Hg3Se2Te (space group Cc), (010) surface, 20.0 Å film
functional: DFT-PBEsol
E_vac − EF: 5.03 eV